Simulation summary

- uncovered (111) face of gold, surface Au atom (bonded to 9 Au; level with the surface's top heavy atom; one of 16 alike): PBEsol ΔSCF on r²SCAN+rVV10 geometries (remark: the real surface's full reconstruction is left out) core-level Au 4f7/2 binding energy (from the Fermi level, calibrated to one measured line) 83.51 eV, core-level Au 4f7/2 binding-energy shift (relative to the substrate's own line) -0.43 eV